Computed values

Within r²SCAN, the (332) surface of tetragonal BeCoTa4 [P4/mcc, no. 124] (non-spin-polarized) is found to have a WF of 4.41 eV. rhombohedral Cu10MgY [R3m, no. 160] was studied in r²SCAN, where its volume equals 13.6 Å^3/atom.